DFT results

Task: estimate the vdW-DF3-opt1 result for In2Al4P3As3 (P3m1) (-1% biaxial strain in the (0001) plane).
Answer: calculated band gap 0.66 eV

Task: estimate the PET-OMat-S (machine-learned potential) result for Sn3Au2Sc3 (P-62m).
Answer: shear modulus (Hill average) 38.45 GPa, Young's modulus (Hill average) 99.74 GPa, elastic constant C11 132.3 GPa, elastic constant C12 53.88 GPa, elastic constant C13 64.15 GPa and elastic constant C33 109.6 GPa